InScN2 (space group P3m1), on the lattice of YScN2 by GGA-PBEsol → hole mass (harmonic mean over directions) 0.419 m_e
Sr<sub>2</sub>Cu<sub>3</sub>InO<sub>7</sub> (space group Pmmm, No. 47), -1% uniaxial strain along [001] by GGA-PBE → volume 12.6 Å³/atom
Sn3SSe5 (space group P3m1) by r2SCAN+rVV10 → electron effective mass 0.29 m_e
Hf2Zr3S7Se3 (space group P3m1), +3% biaxial strain in the (0001) plane by LAK → electron effective mass 0.99 m_e
HfTi3Si4 (space group Pm), +0.5% biaxial strain in the (001) plane by PET-OMat-S (machine-learned potential) → volume 15.6 Å³/atom
NiFe<sub>2</sub> (space group Fm-3m, No. 225) by GGA-PBEsol (remark: without LO-TO splitting) → highest zone-center phonon 274 cm-1
Hf<sub>3</sub>ZrS<sub>5</sub>Se<sub>3</sub> (space group Pm, No. 6), +4.5% uniaxial strain along [100] by PBE+D3(BJ) → volume 23.3 Å³/atom
AgInSe<sub>2</sub> (space group I4/mcm, No. 140) by SCAN (remark: doubtful: it includes the strain energy of another functional's geometry) → formation energy -0.27 eV/atom [measured: AgInSe2 (I-42d): formation enthalpy = -241.8 kJ/mol]
Bi<sub>2</sub>RuTiO<sub>6</sub> (space group R-3, No. 148) by HSEsol → calculated smallest direct gap 1.650 eV
Hf<sub>2</sub>TiSiO<sub>8</sub> (space group I-4m2, No. 119) by SevenNet-0 (machine-learned potential) → formation energy -3.22 eV/atom
WSe<sub>3</sub> (space group P4/nmm, No. 129) by PET-MAD-S 1.6 (machine-learned potential) → volume 32.3 Å³/atom
WMo<sub>4</sub> (space group Fmmm, No. 69), -1% biaxial strain in the (001) plane by EAM (force field) → volume 15.5 Å³/atom